First-principles data

Formula, Symmetry, System, Functional, Remark, Result
monoclinic chromium diarsenide, No. 12, -, rSCAN, -, D(E) averaged from about 0.2 eV below to about 0.2 eV above E_F 0.386 states/eV per atom
tetragonal Cs3H2F, No. 139, -, evGW0@r2SCAN, "doubtful: differences from other cells or methods may come from unequal k-meshes, smearings or other settings", calculated minimum direct band gap 5.243 eV
K2CuAgHf2O6, Amm2, -, SevenNet-0 (machine-learned potential), -, lowest zone-centre optic mode frequency (negative when imaginary) 49.05 cm-1
monoclinic H4CrO2Cl2, No. 12, UUD spin structure, DFT (r2SCAN), -, largest single-site spin moment (m_max) 3.069 μB; E − E(FM start) -5.127 meV per Cr atom